[DFT (PBEsol)] IrCoSi2 (P2_1), ε_biax = +3.6% in the (001) plane: longest Co bond length in the first coordination shell = 2.984 Å, strain perpendicular to the (001) plane = -3.707 %
[DFT (PBEsol)] CoZnSiO4 (Imma): longest Co bond length in the first coordination shell = 2.007 Å
[DFT (PBEsol)] VCoSi (Pnma), ε_biax = -1.5% in the (001) plane: longest Co bond length in the first coordination shell = 2.254 Å, strain perpendicular to the (001) plane = 1.180 %
[DFT (PBEsol)] Ba2CoSe2O6Cl2 (Pnnm), uniaxially strained by -1% along [010]: longest Co bond length in the first coordination shell = 2.034 Å, mean lateral strain ε_lat = 0.333 %